Simulation summary

At the PBEsol level, CdZn3Se4 in P-4m2 (-1.5% (110) biaxial strain) shows a volume of 23 Å^3/atom.
At the r2SCAN level, BeCN2 in I-4m2 (+1% uniaxial strain along [001]) shows a volume of 10 Å^3/atom.
At the LMBJ level, defect chalcopyrite CoGa2S4 shows a largest atomic spin magnetic moment of 2.568 Bohr magnetons.
According to r2SCAN, KLiCu2Se2 in C2/m has a highest Γ-point phonon frequency of the simulation cell of 286.0 cm^-1.
At the BEEF-vdW level, InGa2Al3Sb6 in P3m1 (at 4 GPa) (remark: doubtful: the gap is so narrow that the bands may be crossed or inverted) shows a calculated smallest direct gap of 0.143 eV.
At the PBEsol level, Ag2Se in Pnma shows a Debye temperature from elastic constants of 180.4 K. Experimentally, Ag2Se (P212121) has a Debye temperature of 141 K (298 K).
According to r2SCAN, Gd2Co2Si3Ge3 in C2 has a volume of 17 Å^3/atom.
At the GAM level, RbAg2Cl3 in Immm (remark: without LO-TO splitting) shows a highest phonon wavenumber at q = 0 (without LO–TO splitting) of 185 cm^-1.
According to PBEsol+SOC, Pt7Ni2 in P-31m (+2.4% (11-20) biaxial strain) has a magnetic moment per atom of 0.3 Bohr magnetons per atom.
At the PBEsol level, Ba2Cu2In in Immm shows a volume of 27 Å^3/atom.
According to PBEsol, Ba2Zn2BiSbF2 in P4mm (remark: doubtful: the cell is unstable against strain in DFT) has an elastic stiffness c11 of 84.28 GPa, an elastic stiffness c12 of 33.36 GPa, an elastic stiffness c13 of 33.34 GPa, an elastic stiffness c33 of 48.28 GPa and an elastic stiffness c44 of -19.32 GPa.
According to r2SCAN, PbGe2Te3 in Cm (+2% (001) biaxial strain) has an a of 7.402 Å, a lattice parameter b of 13.26 Å, a lattice constant c of 4.519 Å, a density ρ of 6.381 g/cm^3, a mean nearest-neighbour distance of 2.846 Å and a distance from tellurium to the closest atom in its first coordination shell of 2.778 Å.
According to SevenNet-0 (machine-learned potential), SrCo3AlGa in P6_3/mmc has a compression modulus of 112 GPa.
According to r2SCAN-L, BaCd2PtSi in I4mm has a near-Fermi-level density of states (DOS, window half-width ≈ 0.2 eV) of 0.429 states/eV per atom.
At the r2SCAN level, Tl2LiAgThO4 in Cm shows a volume of 20 Å^3/atom.
According to r2SCAN, NbW in Cmmm has a volume of 17 Å^3/atom.